Calculated properties

1. Zr2TaNbN4 (space group P-6m2): r²SCAN lowest q = 0 optical phonon frequency ν_opt (minus sign if imaginary) 95.11 cm^-1